Calculated properties

Within r2SCAN, Ca substituting for Mo in MoAs2 [C2/m] (1 in 12) is found to have a substitution energy of 0.43 eV.

Ag3Sn [Pm-3m, #221] was studied in HISS (remark: doubtful), where its density of states within about 0.4 eV of the Fermi level equals 0.239 states/eV per atom.

a Ca2CrNbO6(010) slab [P2_1/c, #14] (11.0 Å thick) was studied in PBEsol+DMFT (remark: not the ground state), where its largest lasting moment of a d shell in the paramagnet equals 2.894 μB and its largest instantaneous moment of a d shell equals 3.041 μB.

Within PBEsol, Co substituting for Ni (CoNi) (site 1 of 4) in IrNi7Pt4 [P-3m1, #164] (3.57% Co doping) is found to have a density of states within about 0.4 eV of the Fermi level of 1.450 states/eV per atom, a spin polarisation near the Fermi level of -43.80 %, a net spin moment of the cell of 21.06 μB and a largest spin moment on one atom of 1.956 μB.

Within HSE06, In2ScZn [Cmcm, #63] is found to have a density of states within about 0.2 eV of the Fermi level of 0.276 states/eV per atom.

BaLi2SSiTe3 [Cm, #8] was studied in PBEsol, where its mean distance from Te to its nearest neighbour equals 2.515 Å.

A neutral Nb interstitial (Nb_{i}) in AuCNb2 [R-3m, #166] (28-atom host supercell, chemical potentials taken from the elemental phases) was studied in r2SCAN+SOC (remark: doubtful: it includes the strain energy of another functional's geometry), where its formation energy equals 1.97 eV.

Si substituting for Sb (6-fold site) in a sheet of Bi2Sb2S3Se3 (1 in 12) was studied in PBEsol, where its lattice constant a equals 4.021 Å, its lattice constant b equals 9.781 Å, its height between the outermost atoms equals 5.924 Å and its change in area per atom equals 0.584 %.

cobalt phosphosulfide (CoPS) [P2_1/c, #14] was studied in PBEsol, where its theoretical smallest direct gap equals 0.778 eV.

Within r2SCAN, Sc3Pd2Cu [P-3m1] is found to have a density of states within about 0.4 eV of the Fermi level of 0.660 states/eV per atom.

Within HSE06, Ti substituting for Nb (TiNb) (site 1 of 4) in CN3Nb2W2 [P3m1, #156] (8.33% Ti doping) is found to have a density of states within about 0.4 eV of the Fermi level of 0.193 states/eV per atom.

A neutral Cu-on-Cr antisite in CuZnCr4S8 [I-4m2] (28-atom cell, from the pure elements) was studied in BLYP (remark: doubtful: it includes the strain energy of another functional's geometry), where its formation energy equals 2.52 eV.